Simulation summary

- In2GaSe2S (P3m1), substitutional Br on the Se site (Br_Se) (site 2 of 4), 1 out of 16: HSE06+D3(BJ) calculated gap between filled and empty levels 0.000 eV